NEVPT2 run on Sr₃Ga₃Ge₂NbO₁₄ [P321] finished: E(⁴T_2) of Cr³⁺ = 1.824 eV, ⁴A2→⁴T1(F) transition energy of Cr³⁺ = 2.89 eV